Computed values

crystal  symmetry  case  theory  result  experiment
Al3NiPtCo  C2/m  iridium dopant on a platinum site (Ir_Pt), substitution level 1/4  PBE  lattice constant a 8.363 Å; lattice constant b 5.907 Å; lattice constant c 6.619 Å; mean distance from the doped site to its 14 nearest neighbours 2.735 Å; change in volume per atom -0.560 %  -
MnFeCoNi5  P4/mmm  Zn substituting for Mn, 1 in 4  PBEsol  density of states within about 0.4 eV of the Fermi level 0.923 states/eV per atom; spin polarisation near the Fermi level -20.51 %; net spin moment of the cell 37.27 μB; largest spin moment on one atom 3.015 μB  -
corundum-type In2O3  R-3c  (0001) surface, 9.8 Å film  PBE  electron affinity 5.02 eV  In2O3 (Ia-3): electron affinity 4.5 eV
Al2PAs  P3m1  (11-20) face, film thickness 9.9 Å  HSE06  calculated band gap 2.36 eV  -